orthorhombic Ni₂Al [Pnma] | r²SCAN | plasma energy ħω_p: 4.99 eV | root mean square (RMS) electron velocity on the Fermi surface: 4.36 ×10⁵ m/s | electrical resistivity times electron MFP: 9.10 ×10⁻¹⁶ Ω m² | minimum unscreened plasma frequency: 4.92 eV | maximum plasma frequency: 5.09 eV | ρλ along the most favorable axis: 8.77 ×10⁻¹⁶ Ω m²
MoAl3 [Immm] | r²SCAN | plasma energy ħω_p: 3.02 eV | root mean square (RMS) electron velocity on the Fermi surface: 3.92 ×10⁵ m/s | electrical resistivity times electron MFP: 23.4 ×10⁻¹⁶ Ω m² | minimum unscreened plasma frequency: 2.77 eV | maximum plasma frequency: 3.19 eV | ρλ along the most favorable axis: 21.4 ×10⁻¹⁶ Ω m²